DFT results

According to r²SCAN+rVV10, Ba2CaP2 (barium calcium phosphide) (P21/c) has a mean phonon frequency (Ba) of 75 cm-1, a mean phonon frequency (Ca) of 196 cm-1 and a mean phonon frequency (P) of 194 cm-1.
At the r2SCAN level, Mn2TiS4 (manganese titanium sulfide) (Cm) shows a mean phonon frequency (Mn) of 142 cm-1, a mean phonon frequency (Ti) of 183 cm-1 and a mean phonon frequency (S) of 234 cm-1.